{"compound": "monoclinic HfSn₂Se₆", "space_group": "C2/m", "system": "nanosheet, layer number N = 1", "method": "PBE0@PBE", "ionization energy [eV]": 6.7}
{"compound": "rhombohedral BiSbTe₃", "space_group": "R3m", "system": "nanosheet, layer number N = 1", "method": "PBE+rVV10L", "ionization energy [eV]": 5.2}
{"compound": "trigonal In₂PAs", "space_group": "P3m1", "system": "(112̄0)-oriented surface, film thickness 10.7 Å", "method": "HSE03", "ionization energy [eV]": 5.4}
{"compound": "wurtzite BN", "system": "(112̄0)-oriented surface, film thickness 12.8 Å", "method": "SCAN", "ionization energy [eV]": 7.0}
{"compound": "alpha-GaGeTe", "system": "nanosheet, 2-layer", "method": "PBE+D3(BJ)", "ionization energy [eV]": 4.7}
{"compound": "trigonal Sn₃SSe₂", "space_group": "P3̄m1", "system": "(101̄0)-oriented surface, film thickness 7.2 Å", "method": "PBEsol", "ionization energy [eV]": 5.0}
{"compound": "rutile GeO2", "space_group": "P42/mnm", "system": "(101) surface, 7.2 Å film", "method": "LDA", "ionization energy [eV]": 7.8}
{"compound": "monoclinic Bi₂InSbS₂Te₄", "space_group": "Pm", "system": "nanosheet, 2-layer", "method": "PBE+D3(BJ)", "remark": "doubtful", "ionization energy [eV]": 4.9}
{"compound": "ZnCl2", "space_group": "P42/nmc", "system": "sheet, 3 layers", "method": "PBE+D3(BJ)", "ionization energy [eV]": 7.7}
{"compound": "GeSi7", "space_group": "Cmm2", "system": "(010) surface, 9.5 Å film, hydrogen-capped", "method": "LDA", "ionization energy [eV]": 4.7}
{"compound": "tetragonal InGa₂PAs₂", "space_group": "I4̄m2", "system": "(1 0 0)-oriented surface, film thickness 4.0 Å", "method": "PBE", "ionization energy [eV]": 5.0}
{"compound": "monoclinic Hf₃TiS₈", "space_group": "P2/m", "system": "nanosheet, 2-layer", "method": "LDA", "ionization energy [eV]": 6.3}
{"compound": "WMoS₃O", "system": "nanosheet", "method": "PBEsol", "remark": "doubtful", "ionization energy [eV]": 5.9}
{"compound": "BeGePAs", "space_group": "R3m", "system": "(11-20) surface, 7.6 Å film", "method": "PBE", "ionization energy [eV]": 5.1}
{"compound": "rhombohedral In₂PSb", "space_group": "R3m", "system": "(112̄0)-oriented surface, film thickness 6.6 Å", "method": "PBE", "ionization energy [eV]": 4.7}
{"compound": "cubic CaMgGe", "space_group": "F4̄3m", "system": "(1 1 0)-oriented surface, film thickness 19.2 Å", "method": "HSE06@PBE", "ionization energy [eV]": 3.9}
{"compound": "tetragonal SrCaTi₂O₆", "space_group": "I4̄2m", "system": "(1 0 0)-oriented surface, film thickness 10.8 Å", "method": "PBE", "ionization energy [eV]": 6.4}
{"compound": "2H-SiC", "space_group": "P63mc", "system": "(11-20) surface, 10.8 Å film, hydrogen-capped", "method": "HSE06@PBE", "ionization energy [eV]": 5.6}
{"compound": "hexagonal H₂CdO₂", "system": "nanosheet, 2-layer", "method": "rev-vdW-DF2", "ionization energy [eV]": 4.5}
{"compound": "MgZn2O3", "space_group": "Imm2", "system": "(010) surface, 19.6 Å film", "method": "PBE+D3", "ionization energy [eV]": 6.1}
{"compound": "GeSe", "system": "C at the Ge position in a sheet, biaxially strained in plane by +0.75%, doped at 1 in 16", "method": "HSEsol", "ionization energy [eV]": 5.4}
{"compound": "SnSi3", "space_group": "Cmcm", "system": "(001) surface, 6.0 Å film, hydrogen-capped", "method": "r2SCAN", "ionization energy [eV]": 4.9}
{"compound": "orthorhombic Ga₅P₂As₃", "space_group": "Imm2", "system": "(1 0 0)-oriented surface, film thickness 3.9 Å", "method": "r2SCAN", "ionization energy [eV]": 5.6}
{"compound": "baddeleyite-type HfO₂", "system": "(0 0 1)-oriented surface, film thickness 5.2 Å", "method": "PBE", "ionization energy [eV]": 7.2}